Simulation summary

Formula	Space group	Functional	Result
Mg2CuSi2	C2/m	DFT-r2SCAN	nearest neighbours (Si–Si) 2.34 Å; nearest neighbours (Cu–Si) 2.35 Å; nearest neighbours (Mg–Si) 2.77 Å
La6BiP2Te3	C2/m	r2SCAN+rVV10	nearest neighbours (La–P) 2.97 Å; nearest neighbours (La–Te) 3.18 Å; nearest neighbours (La–Bi) 3.19 Å
C8H12ClN3O	P-1, #2	r2SCAN+rVV10	nearest neighbours (H–N) 1.01 Å; nearest neighbours (C–H) 1.08 Å; nearest neighbours (C–N) 1.33 Å; nearest neighbours (C–O) 1.36 Å; nearest neighbours (C–C) 1.38 Å; nearest neighbours (H–Cl) 2.15 Å
Ag2Au4Sn3	C2/m, #12	DFT-r2SCAN	nearest neighbours (Au–Sn) 2.74 Å; nearest neighbours (Ag–Au) 2.86 Å
RbPt3	Pmmn	DFT-r2SCAN	nearest neighbours (Pt–Pt) 2.60 Å; nearest neighbours (Rb–Pt) 3.33 Å
NaMg2IO6	Pnnm	DFT-r2SCAN	nearest neighbours (I–O) 1.84 Å; nearest neighbours (Mg–O) 2.06 Å; nearest neighbours (Na–O) 2.06 Å
AgBiO(SeO4)	C2/c, #15	DFT-r2SCAN	nearest neighbours (Se–O) 1.65 Å; nearest neighbours (Ag–O) 2.13 Å; nearest neighbours (Bi–O) 2.22 Å
Y4Ag3	I4/mmm, #139	DFT-r2SCAN	nearest neighbours (Ag–Ag) 2.99 Å; nearest neighbours (Y–Ag) 3.06 Å